Task: estimate the harmonic transition-state theory on RPBE//rev-vdW-DF2 result for the CH$_{3}$OH* → CH$_{2}$OH* + H* step on the (111) facet of Ir precovered with 1.9 hfac per nm² (1.61 nm² cell, hfac: hexafluoroacetylacetonate) (remark: the reactant is unbound in this method, so this means little).
Answer: log10 of the forward rate constant in s⁻¹ (200 °C) 3.4, log10 of the forward rate constant in s⁻¹ (300 °C) 4.9 and log10 of the forward rate constant in s⁻¹ (400 °C) 6.1